Simulation summary

rock-salt calcium oxide | AFQMC | bulk modulus: 110 GPa; vs expt.: bulk modulus 111 GPa (halite, static compression)
Hf2RuAl3 (P63/mmc, hexagonal) | SevenNet-0 (machine-learned potential) | bulk modulus: 156 GPa
Cu8Al3 (C2/m, monoclinic) | SevenNet-0 (machine-learned potential) | bulk modulus: 128 GPa
Na2LiRhH6 (Fm-3m) | PET-OMAD-S (machine-learned potential) | bulk modulus: 41 GPa
BaSrZrMnO6 (F-43m, cubic) | DFT-PBEsol (remark: not the ground state) | bulk modulus: 177 GPa
Fe6Co6NiPt (Amm2, orthorhombic) | EAM (force field) | bulk modulus: 155 GPa
Ba2Sr3Ca (Amm2, orthorhombic) | PET-OMAD-S (machine-learned potential) | bulk modulus: 11 GPa
Cu3IrIn8 (Pm-3m, cubic) | PET-MAD-S 1.6 (machine-learned potential) | bulk modulus: 76 GPa